DFT results

Q: What does r²SCAN give for NbSc2NaO6 (R3, #146)?
A: The directionally averaged hole effective mass (harmonic mean) is 2.505 m0 and the maximum zone-centre vibrational frequency of the computational cell is 711.7 cm⁻¹.

Task: estimate the WC result for TiSiC2 (R3m, #160).
Answer: directionally averaged hole effective mass (harmonic mean) 1.375 m0

Task: estimate the PBEsol result for Zn3Se2Te (P3m1).
Answer: directionally averaged hole effective mass (harmonic mean) 0.205 m0, GH 26.98 GPa, VRH-averaged elastic modulus E 70.29 GPa, elastic constant C11 101.4 GPa and elastic constant C12 40.65 GPa

Task: estimate the PBEsol result for Zn2HgMgTe4 (P-4m2, #115).
Answer: directionally averaged hole effective mass (harmonic mean) 0.172 m0, GH 17.09 GPa, VRH-averaged elastic modulus E 45.41 GPa, elastic constant C11 71.84 GPa and elastic constant C12 23.05 GPa

Task: estimate the PBEsol result for Al5P2AsSb2 (R3m, #160).
Answer: directionally averaged hole effective mass (harmonic mean) 0.243 m0, GH 35.99 GPa, VRH-averaged elastic modulus E 91.59 GPa, elastic constant C11 120.7 GPa and elastic constant C12 41.79 GPa

Q: What does PBEsol give for CaMgSi (F-43m)?
A: The directionally averaged hole effective mass (harmonic mean) is 1.131 m0, the GH is 31.53 GPa, the VRH-averaged elastic modulus E is 77.01 GPa, the elastic constant C11 is 101.9 GPa and the elastic constant C12 is 18.17 GPa.

Q: What does PBEsol give for Cs2P2SO5 (Imm2) (remark: doubtful)?
A: The directionally averaged hole effective mass (harmonic mean) is 2.408 m0.

Q: What does r2SCAN+D4 give for ordered Rb2Te0.5Se0.5 (P4/mmm, #123) (remark: doubtful)?
A: The directionally averaged hole effective mass (harmonic mean) is 2.688 m0.

Task: estimate the r2SCAN+SOC result for Ag2CdSiSTe3 (Cm) (remark: doubtful).
Answer: directionally averaged hole effective mass (harmonic mean) 0.484 m0

Task: estimate the vdW-DF2 result for TlKH2Br4 (I422, #97).
Answer: directionally averaged hole effective mass (harmonic mean) 0.989 m0

Task: estimate the GLLB-SC result for zinc silicon nitride (R-3m, #166).
Answer: directionally averaged hole effective mass (harmonic mean) 0.714 m0

Task: estimate the r²SCAN result for ZnCaFr2I6 (P-3m1, #164).
Answer: directionally averaged hole effective mass (harmonic mean) 1.082 m0

Q: What does MS0 give for MoLiNa2F6 (Fm-3m, #225) (remark: doubtful)?
A: The directionally averaged hole effective mass (harmonic mean) is 5.365 m0.

Task: estimate the r2SCAN+D3(BJ)-ATM result for Ga2Rb2Br5Cl (P1, #1).
Answer: directionally averaged hole effective mass (harmonic mean) 2.005 m0

Task: estimate the MS2 result for IrInS (Pmn21).
Answer: directionally averaged hole effective mass (harmonic mean) 0.608 m0

Task: estimate the SCAN+rVV10 result for CuAg2PS4 (I-4, #82).
Answer: directionally averaged hole effective mass (harmonic mean) 0.860 m0

Q: What does PBEsol+D3(BJ) give for SnAg2BaS3Se (P1, #1)?
A: The directionally averaged hole effective mass (harmonic mean) is 0.434 m0.

Q: What does PBEsol give for Mg4SrBaAs4 (C2/m, #12)?
A: The directionally averaged hole effective mass (harmonic mean) is 0.249 m0, the GH is 35.86 GPa, the VRH-averaged elastic modulus E is 86.81 GPa, the maximum zone-centre vibrational frequency of the computational cell is 304.2 cm⁻¹, the energy of mixing ΔE_mix (reference states: BaMg2As2 and SrMg2As2, both in space group P-3m1) is 4.779 meV atom⁻¹ and the Poisson's ratio (Voigt–Reuss–Hill average) is 0.210.

Task: estimate the PBEsol result for ZnNiBaCl6 (P312, #149) (remark: doubtful).
Answer: directionally averaged hole effective mass (harmonic mean) 2.767 m0

Q: What does r²SCAN give for Ba4SbTe2I (I4/mmm, #139)?
A: The directionally averaged hole effective mass (harmonic mean) is 0.441 m0.

Q: What does PBEsol give for KNa3H2O2Cl2 (Pm) (remark: doubtful)?
A: The directionally averaged hole effective mass (harmonic mean) is 3.711 m0.

Task: estimate the r2SCAN+rVV10 result for ZnRb2GeSe4 (I-42m, #121).
Answer: directionally averaged hole effective mass (harmonic mean) 0.656 m0

Q: What does r²SCAN give for Zn3MgSi4O12 (C2, #5)?
A: The directionally averaged hole effective mass (harmonic mean) is 1.787 m0, the maximum zone-centre vibrational frequency of the computational cell is 1124 cm⁻¹ and the energy of mixing ΔE_mix (reference states: ZnSiO3 and MgSiO3, both in space group Ibam) is -1.943 meV atom⁻¹.

Q: What does r2SCAN+rVV10 give for Al2CuAgTe4 (I-42m, #121)?
A: The directionally averaged hole effective mass (harmonic mean) is 0.285 m0.

Q: What does r²SCAN give for ordered Sr0.25Ca0.75S (P4/mmm, #123)?
A: The directionally averaged hole effective mass (harmonic mean) is 0.534 m0.

Task: estimate the N12 result for sodium aluminum iodide (I-4, #82) (remark: doubtful).
Answer: directionally averaged hole effective mass (harmonic mean) 4.746 m0

Task: estimate the AM05 result for BaSiClF5 (I4mm) (remark: doubtful).
Answer: directionally averaged hole effective mass (harmonic mean) 5.023 m0

Q: What does BEEF-vdW give for InSb3Se3Te3 (Pm, #6) (remark: doubtful: the gap is so narrow that the bands may be inverted)?
A: The directionally averaged hole effective mass (harmonic mean) is 0.341 m0.

Q: What does PBEsol give for KRbSe (P4/nmm, #129)?
A: The directionally averaged hole effective mass (harmonic mean) is 1.535 m0, the GH is 7.46 GPa, the VRH-averaged elastic modulus E is 19.33 GPa, the elastic constant C11 is 27.13 GPa and the elastic constant C12 is 4.92 GPa.

Q: What does AK13 give for B7P3As2Sb2 (R3m)?
A: The directionally averaged hole effective mass (harmonic mean) is 0.370 m0.

Task: estimate the optPBE-vdW result for ordered MoS1.5Te0.5 (Pm, #6).
Answer: directionally averaged hole effective mass (harmonic mean) 1.107 m0

Q: What does mTASK give for NbIn2LiO6 (R3, #146)?
A: The directionally averaged hole effective mass (harmonic mean) is 2.409 m0.